{"compound": "H interstitial in amorphous InGaZnO4 (cooling rate 3 K/ps)", "system": "Fermi energy at EC, chemical potential set by ½H2", "method": "r2SCAN", "remark": "a learned potential made the glass; not checked against measurements", "SD of E_form over sites (charge state +1) [eV]": 0.16, "site-to-site standard deviation of the defect formation energy (q = -1, hydride only for q = -1) [eV]": 0.27}